Within r2SCAN meta-GGA, TiPt6Zn5 (C2/m) is found to have a mean Bader basin volume (Ti) of 8.8 Å³, a mean Bader basin volume (Pt) of 18.6 Å³ and a mean Bader basin volume (Zn) of 10.4 Å³.
Within r2SCAN meta-GGA, tetragonal Zr2Fe is found to have a mean Bader basin volume (Zr) of 18.7 Å³ and a mean Bader basin volume (Fe) of 19.6 Å³.
K2NaErBr6 (P21/c) was studied in r2SCAN+rVV10, where its mean Bader basin volume (K) equals 21.8 Å³, its mean Bader basin volume (Na) equals 9.4 Å³, its mean Bader basin volume (Er) equals 15.0 Å³ and its mean Bader basin volume (Br) equals 41.3 Å³.
triclinic KAg2SbBr8 (P-1, no. 2) was studied in r2SCAN+rVV10, where its mean Bader basin volume (K) equals 23.3 Å³, its mean Bader basin volume (Ag) equals 21.7 Å³, its mean Bader basin volume (Sb) equals 17.8 Å³ and its mean Bader basin volume (Br) equals 35.2 Å³.